Relaxed structures from a DFT study of these cases:
- atomic Cl on the Ru(10-11) surface; 1.5 Cl atoms/nm²
- subsurface interstitial Cl under the Ru(10-11) surface; 1.5 Cl atoms/nm²

They can include metastable forms, forms that only their symmetry keeps from distorting, and reference structures, such as a clean host or a free molecule. Many lattices were held, and may come from another functional. Learned potentials proposed many of the starting structures, and made any amorphous part.

A slab (1 Cl and 60 Ru atoms), relaxed in rev-vdW-DF2 with the first 20 atoms held:
61
Lattice="8.3445 0 0 -2.6488 7.9129 0 0 0 24.1" pbc="T T F"
Ru 7.756 1.501 5.5
Ru 5.557 3.083 5.5
Ru 3.358 4.666 5.5
Ru 1.16 6.248 5.5
Ru -1.039 7.831 5.5
Ru 4.023 0.952 5.843
Ru 1.825 2.535 5.843
Ru -0.374 4.117 5.843
Ru 5.772 5.7 5.843
Ru 3.573 7.283 5.843
Ru 5.997 1.376 7.556
Ru 3.798 2.958 7.556
Ru 1.6 4.541 7.556
Ru -0.599 6.123 7.556
Ru 5.547 7.706 7.556
Ru 2.264 0.827 7.899
Ru 0.066 2.41 7.899
Ru 6.212 3.992 7.899
Ru 4.013 5.575 7.899
Ru 1.814 7.158 7.899
Ru 4.238 1.251 9.62
Ru 2.04 2.833 9.62
Ru -0.16 4.416 9.616
Ru 5.984 5.995 9.62
Ru 3.788 7.58 9.616
Ru 0.507 0.703 9.964
Ru 6.653 2.283 9.96
Ru 4.453 3.868 9.96
Ru 2.252 5.451 9.96
Ru 0.055 7.033 9.964
Ru 2.478 1.124 11.673
Ru 0.281 2.707 11.667
Ru 6.425 4.288 11.663
Ru 4.227 5.871 11.663
Ru 2.027 7.456 11.667
Ru 7.101 0.575 12.005
Ru 4.892 2.158 12.014
Ru 2.693 3.741 12.014
Ru 0.49 5.334 12.005
Ru -1.702 6.909 12.017
Ru 4.663 4.158 13.747
Ru 0.708 0.994 13.771
Ru 6.857 2.568 13.753
Ru 2.457 5.733 13.753
Ru 0.269 7.316 13.772
Ru 5.323 0.433 14.075
Ru 3.12 2.015 14.08
Ru 0.921 3.602 14.076
Ru -1.273 5.198 14.083
Ru 4.884 6.772 14.082
Ru 7.277 0.894 15.738
Ru 5.12 2.478 15.73
Ru 2.924 4.057 15.73
Ru 0.738 5.601 15.738
Ru -1.484 7.211 15.763
Ru -0.844 3.481 16.023
Ru 5.304 5.049 16.023
Ru 3.12 6.636 16.023
Ru 3.62 0.323 16.061
Ru 1.357 1.951 16.06
Cl 1.922 0.349 17.82

A slab (1 Cl and 60 Ru atoms), relaxed in rev-vdW-DF2 with the first 20 atoms held:
61
Lattice="8.3445 0 0 -2.6488 7.9129 0 0 0 24.1" pbc="T T F"
Ru 7.756 1.501 5.5
Ru 5.557 3.083 5.5
Ru 3.358 4.666 5.5
Ru 1.16 6.248 5.5
Ru -1.039 7.831 5.5
Ru 4.023 0.952 5.843
Ru 1.825 2.535 5.843
Ru -0.374 4.117 5.843
Ru 5.772 5.7 5.843
Ru 3.573 7.283 5.843
Ru 5.997 1.376 7.556
Ru 3.798 2.958 7.556
Ru 1.6 4.541 7.556
Ru -0.599 6.123 7.556
Ru 5.547 7.706 7.556
Ru 2.264 0.827 7.899
Ru 0.066 2.41 7.899
Ru 6.212 3.992 7.899
Ru 4.013 5.575 7.899
Ru 1.814 7.158 7.899
Ru 4.238 1.251 9.617
Ru 2.041 2.833 9.622
Ru -0.161 4.418 9.622
Ru 5.987 5.998 9.617
Ru 3.785 7.578 9.616
Ru 0.505 0.706 9.958
Ru 6.654 2.285 9.959
Ru 4.454 3.87 9.961
Ru 2.251 5.446 9.96
Ru 0.057 7.035 9.961
Ru 2.479 1.129 11.661
Ru 0.276 2.703 11.668
Ru 6.429 4.291 11.661
Ru 4.226 5.871 11.666
Ru 2.026 7.452 11.666
Ru 7.085 0.57 12
Ru 4.895 2.163 12.017
Ru 2.693 3.745 12.021
Ru 0.497 5.325 12.02
Ru -1.701 6.911 12.018
Ru 0.711 0.987 13.746
Ru 6.855 2.571 13.745
Ru 4.655 4.156 13.766
Ru 2.46 5.737 13.771
Ru 0.265 7.317 13.767
Ru 5.319 0.438 14.069
Ru 3.111 2.018 14.085
Ru 0.914 3.59 14.073
Ru -1.274 5.175 14.085
Ru 4.872 6.766 14.07
Ru 7.312 0.886 15.727
Ru 5.131 2.477 15.737
Ru -1.479 7.235 15.737
Ru 2.946 4.068 15.761
Ru 0.722 5.668 15.761
Ru 3.583 0.332 16.036
Ru 5.322 5.087 16.036
Ru 3.144 6.688 16.038
Ru 1.395 1.858 16.071
Ru -0.882 3.497 16.069
Cl 1.106 3.858 17.55

A slab (1 Cl and 60 Ru atoms), relaxed in rev-vdW-DF2 with the first 20 atoms held:
61
Lattice="8.3445 0 0 -2.6488 7.9129 0 0 0 24.1" pbc="T T F"
Ru 7.756 1.501 5.5
Ru 5.557 3.083 5.5
Ru 3.358 4.666 5.5
Ru 1.16 6.248 5.5
Ru -1.039 7.831 5.5
Ru 4.023 0.952 5.843
Ru 1.825 2.535 5.843
Ru -0.374 4.117 5.843
Ru 5.772 5.7 5.843
Ru 3.573 7.283 5.843
Ru 5.997 1.376 7.556
Ru 3.798 2.958 7.556
Ru 1.6 4.541 7.556
Ru -0.599 6.123 7.556
Ru 5.547 7.706 7.556
Ru 2.264 0.827 7.899
Ru 0.066 2.41 7.899
Ru 6.212 3.992 7.899
Ru 4.013 5.575 7.899
Ru 1.814 7.158 7.899
Ru 4.237 1.25 9.621
Ru 2.039 2.833 9.618
Ru -0.16 4.416 9.618
Ru 5.986 5.999 9.617
Ru 3.787 7.58 9.62
Ru 0.505 0.704 9.963
Ru 6.653 2.288 9.963
Ru 4.454 3.867 9.963
Ru 2.254 5.45 9.959
Ru 0.055 7.032 9.96
Ru 2.48 1.127 11.662
Ru 0.282 2.708 11.672
Ru 6.425 4.291 11.672
Ru 4.228 5.875 11.663
Ru 2.026 7.453 11.667
Ru 7.09 0.584 12.014
Ru 4.898 2.161 12.014
Ru 2.699 3.743 12.008
Ru 0.494 5.324 12.013
Ru -1.707 6.913 12.008
Ru 0.707 0.983 13.761
Ru 6.859 2.576 13.77
Ru 4.654 4.148 13.761
Ru 2.459 5.736 13.751
Ru 0.26 7.319 13.751
Ru 5.331 0.451 14.085
Ru 3.129 2.022 14.087
Ru 0.923 3.595 14.078
Ru -1.284 5.182 14.078
Ru 4.87 6.774 14.086
Ru 2.907 4.058 15.738
Ru 0.718 5.636 15.731
Ru -1.474 7.211 15.738
Ru 7.321 0.87 15.774
Ru 5.096 2.471 15.774
Ru 3.555 0.293 16.02
Ru 1.412 1.892 16.029
Ru 5.291 5.106 16.028
Ru 3.095 6.63 16.02
Ru -0.794 3.535 16.063
Cl 6.54 2.132 17.763

A slab (1 Cl and 60 Ru atoms), relaxed in rev-vdW-DF2 with the first 20 atoms held:
61
Lattice="8.3445 0 0 -2.6488 7.9129 0 0 0 24.1" pbc="T T F"
Ru 7.756 1.501 5.5
Ru 5.557 3.083 5.5
Ru 3.358 4.666 5.5
Ru 1.16 6.248 5.5
Ru -1.039 7.831 5.5
Ru 4.023 0.952 5.843
Ru 1.825 2.535 5.843
Ru -0.374 4.117 5.843
Ru 5.772 5.7 5.843
Ru 3.573 7.283 5.843
Ru 5.997 1.376 7.556
Ru 3.798 2.958 7.556
Ru 1.6 4.541 7.556
Ru -0.599 6.123 7.556
Ru 5.547 7.706 7.556
Ru 2.264 0.827 7.899
Ru 0.066 2.41 7.899
Ru 6.212 3.992 7.899
Ru 4.013 5.575 7.899
Ru 1.814 7.158 7.899
Ru 4.228 1.24 9.63
Ru 2.048 2.816 9.646
Ru -0.152 4.426 9.646
Ru 5.967 6.001 9.645
Ru 3.781 7.568 9.63
Ru 0.512 0.712 9.941
Ru 4.459 3.876 9.941
Ru 2.285 5.372 9.907
Ru -0.029 7.038 9.906
Ru 6.66 2.298 9.985
Ru 1.837 7.189 11.504
Ru 2.476 1.131 11.705
Ru 0.326 2.751 11.692
Ru 6.451 4.348 11.692
Ru 4.233 5.872 11.704
Ru 7.407 0.62 12.03
Ru 4.833 2.474 12.031
Ru 2.673 3.778 12.1
Ru 0.457 5.273 12.112
Ru -1.664 6.9 12.099
Cl 5.445 0.61 12.8
Ru 0.796 1.014 13.895
Ru 6.886 2.61 13.909
Ru 4.655 4.243 13.896
Ru 2.448 5.757 13.889
Ru 0.284 7.313 13.89
Ru 0.937 3.61 14.132
Ru -1.273 5.199 14.132
Ru 3.183 2.031 14.202
Ru 4.862 6.829 14.201
Ru 5.341 0.467 14.884
Ru 2.915 4.067 15.836
Ru -1.467 7.221 15.835
Ru 0.745 5.672 15.86
Ru 7.471 0.933 16.027
Ru 5.108 2.634 16.029
Ru 1.422 1.962 16.164
Ru -0.792 3.536 16.152
Ru 5.356 5.138 16.164
Ru 3.419 0.356 16.346
Ru 3.199 6.522 16.345

A slab (1 Cl and 60 Ru atoms), relaxed in rev-vdW-DF2 with the first 20 atoms held:
61
Lattice="8.3445 0 0 -2.6488 7.9129 0 0 0 24.1" pbc="T T F"
Ru 7.756 1.501 5.5
Ru 5.557 3.083 5.5
Ru 3.358 4.666 5.5
Ru 1.16 6.248 5.5
Ru -1.039 7.831 5.5
Ru 4.023 0.952 5.843
Ru 1.825 2.535 5.843
Ru -0.374 4.117 5.843
Ru 5.772 5.7 5.843
Ru 3.573 7.283 5.843
Ru 5.997 1.376 7.556
Ru 3.798 2.958 7.556
Ru 1.6 4.541 7.556
Ru -0.599 6.123 7.556
Ru 5.547 7.706 7.556
Ru 2.264 0.827 7.899
Ru 0.066 2.41 7.899
Ru 6.212 3.992 7.899
Ru 4.013 5.575 7.899
Ru 1.814 7.158 7.899
Ru 4.253 1.249 9.643
Ru 2.034 2.819 9.567
Ru -0.171 4.406 9.566
Ru 5.98 6.012 9.642
Ru 3.79 7.582 9.657
Ru 4.471 3.901 9.914
Ru 0.082 7.06 9.913
Ru 0.508 0.722 9.995
Ru 6.67 2.294 9.996
Ru 2.257 5.453 9.987
Ru 2.49 1.04 11.724
Ru 0.286 2.716 11.732
Ru 6.341 4.275 11.724
Ru 4.229 5.89 11.737
Ru 2.042 7.462 11.736
Ru 2.887 3.532 11.83
Ru 0.232 5.442 11.829
Ru 7.114 0.61 12.107
Ru 4.933 2.124 12.088
Ru -1.752 6.935 12.088
Cl 1.729 4.724 13.095
Ru 0.777 0.995 13.837
Ru 6.842 2.636 13.837
Ru 4.699 4.214 13.868
Ru 0.304 7.376 13.868
Ru 5.322 0.666 14.166
Ru 3.112 2.091 14.201
Ru -1.205 5.198 14.202
Ru 2.76 6.153 14.203
Ru 5.088 6.841 14.168
Ru 0.801 3.432 14.487
Ru 7.315 0.89 15.871
Ru 5.1 2.543 15.897
Ru 2.992 4.17 15.95
Ru 0.807 5.746 15.949
Ru -1.406 7.226 15.897
Ru 3.618 0.385 16.168
Ru 1.438 1.851 16.233
Ru -0.902 3.534 16.233
Ru 5.36 5.136 16.168
Ru 3.243 6.823 16.489

A slab (1 Cl and 60 Ru atoms), relaxed in rev-vdW-DF2 with the first 20 atoms held:
61
Lattice="8.3445 0 0 -2.6488 7.9129 0 0 0 24.1" pbc="T T F"
Ru 7.756 1.501 5.5
Ru 5.557 3.083 5.5
Ru 3.358 4.666 5.5
Ru 1.16 6.248 5.5
Ru -1.039 7.831 5.5
Ru 4.023 0.952 5.843
Ru 1.825 2.535 5.843
Ru -0.374 4.117 5.843
Ru 5.772 5.7 5.843
Ru 3.573 7.283 5.843
Ru 5.997 1.376 7.556
Ru 3.798 2.958 7.556
Ru 1.6 4.541 7.556
Ru -0.599 6.123 7.556
Ru 5.547 7.706 7.556
Ru 2.264 0.827 7.899
Ru 0.066 2.41 7.899
Ru 6.212 3.992 7.899
Ru 4.013 5.575 7.899
Ru 1.814 7.158 7.899
Ru 3.802 7.6 9.35
Ru 4.245 1.244 9.67
Ru 2.069 2.86 9.671
Ru -0.145 4.453 9.671
Ru 5.977 6.003 9.67
Ru 0.52 0.753 10.006
Ru 6.693 2.315 10.008
Ru 4.494 3.82 9.963
Ru 2.264 5.466 10.026
Ru -0.004 7.057 9.964
Cl 3.693 7.455 11.436
Ru 2.446 1.215 11.74
Ru 0.396 2.871 11.682
Ru 6.518 4.289 11.74
Ru 4.376 5.529 11.832
Ru 1.651 7.489 11.834
Ru 4.923 2.215 12.139
Ru -1.666 6.958 12.137
Ru 2.71 3.735 12.159
Ru 0.478 5.341 12.159
Ru 7.4 1.013 12.411
Ru 2.51 5.812 13.881
Ru 0.88 1.059 14.038
Ru 6.864 2.758 14.038
Ru 4.696 4.204 13.971
Ru 0.291 7.375 13.972
Ru 3.204 2.07 14.233
Ru 0.964 3.665 14.198
Ru -1.259 5.282 14.232
Ru 5.375 0.545 14.258
Ru 4.951 6.857 14.258
Ru 7.382 0.989 15.939
Ru 2.956 4.134 15.884
Ru 0.776 5.703 15.885
Ru 5.165 2.543 15.964
Ru -1.435 7.294 15.964
Ru 3.629 0.385 16.217
Ru 5.35 5.151 16.216
Ru 3.16 6.716 16.165
Ru 1.447 2.003 16.258
Ru -0.767 3.596 16.258

A slab (1 Cl and 60 Ru atoms), relaxed in rev-vdW-DF2 with the first 20 atoms held:
61
Lattice="8.3445 0 0 -2.6488 7.9129 0 0 0 24.1" pbc="T T F"
Ru 7.756 1.501 5.5
Ru 5.557 3.083 5.5
Ru 3.358 4.666 5.5
Ru 1.16 6.248 5.5
Ru -1.039 7.831 5.5
Ru 4.023 0.952 5.843
Ru 1.825 2.535 5.843
Ru -0.374 4.117 5.843
Ru 5.772 5.7 5.843
Ru 3.573 7.283 5.843
Ru 5.997 1.376 7.556
Ru 3.798 2.958 7.556
Ru 1.6 4.541 7.556
Ru -0.599 6.123 7.556
Ru 5.547 7.706 7.556
Ru 2.264 0.827 7.899
Ru 0.066 2.41 7.899
Ru 6.212 3.992 7.899
Ru 4.013 5.575 7.899
Ru 1.814 7.158 7.899
Ru 4.243 1.26 9.626
Ru 2.041 2.822 9.638
Ru -0.161 4.414 9.609
Ru 5.984 5.996 9.61
Ru 3.779 7.579 9.629
Ru 0.506 0.7 9.956
Ru 6.653 2.29 9.965
Ru 4.453 3.868 9.964
Ru 2.255 5.447 9.954
Ru 0.061 7.042 9.964
Ru 2.074 7.471 11.646
Ru 2.475 1.164 11.655
Ru 0.284 2.697 11.678
Ru 6.419 4.287 11.685
Ru 4.217 5.867 11.687
Ru 7.096 0.585 12.024
Ru 4.888 2.164 12.05
Ru 2.699 3.749 12.035
Ru 0.54 5.275 11.967
Ru -1.768 6.936 11.971
Cl 0.044 7.002 13.392
Ru 0.664 1.042 13.797
Ru 6.889 2.584 13.751
Ru 4.665 4.187 13.782
Ru 2.505 5.734 13.774
Ru 5.364 0.467 14.099
Ru 3.127 2.057 14.114
Ru 0.932 3.652 14.111
Ru 4.898 6.791 14.123
Ru -1.278 5.186 14.176
Ru 7.309 0.914 15.785
Ru 5.086 2.433 15.8
Ru 2.935 4.034 15.839
Ru 0.767 5.592 15.899
Ru -1.538 7.268 15.869
Ru 3.531 0.271 16.009
Ru 3.089 6.659 16.042
Ru 1.319 1.992 16.126
Ru -0.844 3.484 16.059
Ru 5.332 5.086 16.087
Ru 3.317 2.153 17.552

A slab (1 Cl and 60 Ru atoms), relaxed in rev-vdW-DF2 with the first 20 atoms held:
61
Lattice="8.3445 0 0 -2.6488 7.9129 0 0 0 24.1" pbc="T T F"
Ru 7.756 1.501 5.5
Ru 5.557 3.083 5.5
Ru 3.358 4.666 5.5
Ru 1.16 6.248 5.5
Ru -1.039 7.831 5.5
Ru 4.023 0.952 5.843
Ru 1.825 2.535 5.843
Ru -0.374 4.117 5.843
Ru 5.772 5.7 5.843
Ru 3.573 7.283 5.843
Ru 5.997 1.376 7.556
Ru 3.798 2.958 7.556
Ru 1.6 4.541 7.556
Ru -0.599 6.123 7.556
Ru 5.547 7.706 7.556
Ru 2.264 0.827 7.899
Ru 0.066 2.41 7.899
Ru 6.212 3.992 7.899
Ru 4.013 5.575 7.899
Ru 1.814 7.158 7.899
Ru 4.24 1.25 9.622
Ru 2.038 2.835 9.622
Ru -0.159 4.416 9.618
Ru 5.984 5.995 9.616
Ru 3.788 7.582 9.617
Ru 0.509 0.702 9.959
Ru 6.652 2.287 9.961
Ru 4.45 3.864 9.961
Ru 2.256 5.452 9.961
Ru 0.054 7.035 9.959
Ru 2.476 1.12 11.668
Ru 0.283 2.709 11.661
Ru 6.424 4.287 11.666
Ru 4.225 5.87 11.666
Ru 2.029 7.458 11.661
Ru 7.095 0.579 12.018
Ru 4.892 2.161 12.02
Ru 2.696 3.742 12.02
Ru 0.496 5.328 12.018
Ru -1.708 6.9 12.001
Ru 0.71 0.986 13.746
Ru 0.26 7.316 13.745
Ru 6.853 2.573 13.766
Ru 4.659 4.154 13.77
Ru 2.464 5.733 13.767
Ru 5.31 0.434 14.084
Ru 3.115 2.008 14.073
Ru 0.925 3.591 14.084
Ru -1.273 5.183 14.071
Ru 4.869 6.769 14.072
Ru 7.331 0.895 15.738
Ru 0.721 5.652 15.738
Ru -1.481 7.216 15.729
Ru 5.146 2.483 15.759
Ru 2.921 4.084 15.76
Ru -0.823 3.504 16.036
Ru 5.342 5.102 16.037
Ru 3.135 6.662 16.036
Ru 3.595 0.275 16.071
Ru 1.321 1.914 16.072
Cl 3.303 2.27 17.558

A slab (1 Cl and 60 Ru atoms), relaxed in rev-vdW-DF2 with the first 20 atoms held:
61
Lattice="8.3445 0 0 -2.6488 7.9129 0 0 0 24.1" pbc="T T F"
Ru 7.756 1.501 5.5
Ru 5.557 3.083 5.5
Ru 3.358 4.666 5.5
Ru 1.16 6.248 5.5
Ru -1.039 7.831 5.5
Ru 4.023 0.952 5.843
Ru 1.825 2.535 5.843
Ru -0.374 4.117 5.843
Ru 5.772 5.7 5.843
Ru 3.573 7.283 5.843
Ru 5.997 1.376 7.556
Ru 3.798 2.958 7.556
Ru 1.6 4.541 7.556
Ru -0.599 6.123 7.556
Ru 5.547 7.706 7.556
Ru 2.264 0.827 7.899
Ru 0.066 2.41 7.899
Ru 6.212 3.992 7.899
Ru 4.013 5.575 7.899
Ru 1.814 7.158 7.899
Ru 4.239 1.236 9.632
Ru 2.036 2.828 9.59
Ru -0.175 4.413 9.632
Ru 5.989 6.007 9.645
Ru 3.795 7.586 9.645
Ru 6.597 2.274 9.941
Ru 0.062 6.978 9.941
Ru 0.494 0.685 9.968
Ru 4.453 3.876 9.966
Ru 2.262 5.454 9.966
Ru 2.606 0.981 11.575
Ru 0.102 2.783 11.574
Ru 6.415 4.302 11.716
Ru 4.256 5.912 11.715
Ru 2.043 7.45 11.716
Ru 2.79 3.877 11.911
Ru 7.08 0.566 12.085
Ru 4.934 2.15 12.073
Ru 0.473 5.361 12.075
Ru -1.71 6.894 12.085
Cl 1.684 2.342 13.002
Ru 6.822 2.551 13.898
Ru 4.667 4.143 13.86
Ru 2.446 5.742 13.863
Ru 0.252 7.28 13.898
Ru 0.573 0.797 14.068
Ru 4.816 6.692 14.149
Ru 5.312 0.402 14.188
Ru -1.306 5.166 14.188
Ru 3.308 1.934 14.387
Ru 0.781 3.752 14.389
Ru 7.281 0.885 15.933
Ru 2.921 4.059 15.911
Ru -1.474 7.184 15.933
Ru 5.147 2.499 15.959
Ru 0.735 5.677 15.959
Ru 3.584 0.292 16.211
Ru -0.861 3.492 16.213
Ru 5.291 5.054 16.152
Ru 3.113 6.624 16.153
Ru 1.366 1.897 16.259

A slab (1 Cl and 60 Ru atoms), relaxed in rev-vdW-DF2 with the first 20 atoms held:
61
Lattice="8.3445 0 0 -2.6488 7.9129 0 0 0 24.1" pbc="T T F"
Ru 7.756 1.501 5.5
Ru 5.557 3.083 5.5
Ru 3.358 4.666 5.5
Ru 1.16 6.248 5.5
Ru -1.039 7.831 5.5
Ru 4.023 0.952 5.843
Ru 1.825 2.535 5.843
Ru -0.374 4.117 5.843
Ru 5.772 5.7 5.843
Ru 3.573 7.283 5.843
Ru 5.997 1.376 7.556
Ru 3.798 2.958 7.556
Ru 1.6 4.541 7.556
Ru -0.599 6.123 7.556
Ru 5.547 7.706 7.556
Ru 2.264 0.827 7.899
Ru 0.066 2.41 7.899
Ru 6.212 3.992 7.899
Ru 4.013 5.575 7.899
Ru 1.814 7.158 7.899
Ru 4.235 1.251 9.621
Ru 2.042 2.83 9.612
Ru -0.167 4.417 9.612
Ru 5.989 5.995 9.631
Ru 3.794 7.584 9.626
Ru 0.514 0.689 9.955
Ru 6.639 2.283 9.953
Ru 4.45 3.865 9.966
Ru 2.264 5.463 9.963
Ru 0.057 7.034 9.96
Ru 0.258 2.674 11.605
Ru 2.481 1.115 11.693
Ru 6.421 4.28 11.688
Ru 4.239 5.876 11.674
Ru 2.028 7.465 11.68
Ru 7.094 0.578 12.044
Ru 4.892 2.149 12.019
Ru 2.749 3.734 11.995
Ru 0.475 5.386 11.986
Ru -1.699 6.907 12.033
Cl 0.912 3.737 13.573
Ru 0.718 0.992 13.769
Ru 6.833 2.549 13.792
Ru 4.653 4.147 13.791
Ru 2.52 5.782 13.768
Ru 0.272 7.315 13.812
Ru 5.318 0.453 14.111
Ru 3.173 1.982 14.115
Ru -1.301 5.202 14.138
Ru 4.907 6.765 14.096
Ru 7.337 0.899 15.749
Ru 5.148 2.477 15.778
Ru 2.912 4.055 15.757
Ru -1.507 7.225 15.83
Ru 0.744 5.713 15.871
Ru 3.578 0.359 16.105
Ru 1.365 1.918 16.067
Ru 5.253 5.134 16.133
Ru 3.109 6.625 16.056
Ru -0.737 3.432 16.164
Ru -1.059 5.381 17.544

A slab (1 Cl and 60 Ru atoms), relaxed in rev-vdW-DF2 with the first 20 atoms held:
61
Lattice="8.3445 0 0 -2.6488 7.9129 0 0 0 24.1" pbc="T T F"
Ru 7.756 1.501 5.5
Ru 5.557 3.083 5.5
Ru 3.358 4.666 5.5
Ru 1.16 6.248 5.5
Ru -1.039 7.831 5.5
Ru 4.023 0.952 5.843
Ru 1.825 2.535 5.843
Ru -0.374 4.117 5.843
Ru 5.772 5.7 5.843
Ru 3.573 7.283 5.843
Ru 5.997 1.376 7.556
Ru 3.798 2.958 7.556
Ru 1.6 4.541 7.556
Ru -0.599 6.123 7.556
Ru 5.547 7.706 7.556
Ru 2.264 0.827 7.899
Ru 0.066 2.41 7.899
Ru 6.212 3.992 7.899
Ru 4.013 5.575 7.899
Ru 1.814 7.158 7.899
Ru 4.235 1.248 9.622
Ru 2.04 2.827 9.608
Ru -0.164 4.415 9.617
Ru 5.99 5.999 9.627
Ru 3.791 7.586 9.628
Ru 0.511 0.695 9.962
Ru 6.647 2.289 9.965
Ru 4.459 3.869 9.954
Ru 2.261 5.463 9.959
Ru 0.055 7.024 9.965
Ru 0.259 2.682 11.638
Ru 2.475 1.117 11.677
Ru 6.414 4.285 11.699
Ru 4.239 5.891 11.666
Ru 2.03 7.466 11.678
Ru 2.774 3.752 11.949
Ru 7.085 0.59 12.049
Ru 4.892 2.154 12.017
Ru 0.461 5.377 11.993
Ru -1.704 6.905 12.035
Cl 1.134 3.689 13.582
Ru 0.681 0.933 13.806
Ru 6.833 2.553 13.828
Ru 4.642 4.141 13.784
Ru 2.483 5.776 13.811
Ru 0.252 7.333 13.795
Ru 5.306 0.456 14.082
Ru 3.098 2.031 14.086
Ru -1.339 5.207 14.119
Ru 4.868 6.781 14.097
Ru 7.317 0.925 15.783
Ru 5.096 2.411 15.775
Ru -0.069 3.556 15.849
Ru 2.892 4.052 15.819
Ru 0.808 5.816 15.82
Ru -1.525 7.146 15.787
Ru 3.597 0.383 16.085
Ru 1.488 1.751 16.144
Ru 5.251 5.053 16.132
Ru 3.168 6.657 16.081
Ru 6.558 3.439 17.364
